Computed values

| formula | system | method | remark | (+2/+1) trap energy level above the β-Ga2O3 valence band (ET − EV) [eV] | (+1/0) trap energy level above the β-Ga2O3 valence band (ET − EV) [eV] |
|---|---|---|---|---|---|
| vacant oxygen site near the boundary between amorphous SiO2 and the (010) face of β-phase Ga2O3 | 0.9 Å from interface 1 on the β-Ga2O3 side, 3-fold Ga-coordinated site | r²SCAN | one site in one model; a metastable level in HSE06; the same calculation in HSE06 missed its lab check | 2.06 | 1.74 |